| Crystal | Space group | Case | Method | Remark | ∫(ρ↑ − ρ↓) dV over the atom's Voronoi cell [electrons] |
|---|---|---|---|---|---|
| diamond cubic Si | Fd-3m | vacancy of Si, charge +1, spin 1/2, about D2d symmetry, nucleus: Si with 4 Si at 2.34 to 2.39 Å, 2.35 Å from the atom with the most spin, mean of 8 alike | r2SCAN on HSE06 geometries | the ground state is unsure; may not be the lowest state of this charge; not fully relaxed; not the lowest state that a search found | 0.019 |